GGA-PBEsol predicts that the band of the bend of OH bonded to Si (mixed with the Si-O stretch of OH bonded to Si; motion of the slab's own bonds; 4 modes per cell) at the reacting site after the step O-H* + SiMe3Cl → O-SiMe2Cl* + CH4 on α-cristobalite SiO2(101) surface with 4.9 single silanol groups per nm² (in-plane cell area of 1.6 nm²) (remark: such values missed their lab check in r2SCAN+rVV10; the product may have lower forms) has a harmonic band position averaged over modes with intensities as weights of 882 cm^-1.